Calculations on Ag2Cu3 (P42/m) with LDA yield an electronic DOS in a window of about ±0.4 eV centered on the Fermi energy of 0.274 states/eV per atom.
With MVS, we obtain for NbV5 (P2/m) an electronic DOS in a window of about ±0.4 eV centered on the Fermi energy of 1.474 states/eV per atom.
With PBEsol, we obtain for MgCuAgI4 (I-4) a B_0 of 17 GPa.
Calculations on SrBeSbH(11-20) surface (P3m1) (12.6 Å film) with HISS+SOC yield a calculated band gap E_g of 1.8 eV.
Calculations on ScInSnF6 (P3) with r2SCAN+rVV10 (remark: doubtful) yield a m_h* (harmonic average over directions) of 3.989 m_0, a G_VRH of 13.19 GPa, a Hill-averaged Young's modulus of 32.99 GPa, an elastic tensor component C11 of 59.05 GPa and an elastic tensor component C12 of 31.71 GPa.
With r2SCAN, we obtain for CoNiSi(110) surface (Pnma) (8.8 Å film) a total magnetic moment per atom of 0.5 μB/atom.
Calculations on PdNi2(10-10) surface (P-3m1) (9.0 Å film) with EAM (force field) yield a specific surface energy of 1.7 J/m2.
Calculations on the (010) surface of CuInS2 (Pna21) (7.7 Å film) with r2SCAN+D3(BJ) yield an IP of 5.3 eV. Experimentally, CuInS2 (I-42d) has an ionisation energy of 5.05 eV.
With r2SCAN, we obtain for La3GeS2(11-20) surface (P-3m1) (4.2 Å film) a specific surface energy of 1.0 J/m2.
Calculations on YCr2O6 (P-31m) with PBEsol yield a formation energy of -2.4 eV per atom.
With HSE06, we obtain for KAlTi2O6 (C2/c) a formation energy of -3.0 eV per atom.
With r2SCAN, we obtain for the Ga_In defect in Ag5In (P-62m) (1 in 6) an energy of substitution of 0.3 eV.
With r2SCAN, we obtain for the Br_Te defect (next to 1 Ac, 3 Na and 2 Sb) in Na2AcSbTe4 (P2/m) (1 in 16) (remark: doubtful) an energy of substitution of -0.8 eV.
Calculations on a (110) slab of SrCaAuAg (about 8 Å thick) with rev-vdW-DF2 yield an E_vac − E_F of 2.9 eV.
With HSE06, we obtain for Pb2CdSSe2(110) surface (I4mm) (11.9 Å film) a mean nearest-neighbour (NN) spacing of 2.727 Å, a z_max − z_min of the slab's atomic positions of 9.075 Å and a minimum distance between any two atoms of 2.557 Å.
Calculations on the Nb_Bi defect in alpha-Bi (1 in 32) with rev-vdW-DF2 yield an electronic DOS in a window of about ±0.4 eV centered on the Fermi energy of 0.459 states/eV per atom.